| Compound | Space group | Case | Functional | Remark | Binding energy (positive if they attract) (between neutral defects) [eV] |
|---|---|---|---|---|---|
| monoclinic HfO2 | P21/c, monoclinic | Ca_Hf-Si_Hf | HSE06 | the host may rearrange around Ca_Hf–Si_Hf(0); the host may rearrange around Ca_Hf(0) | 1.41 |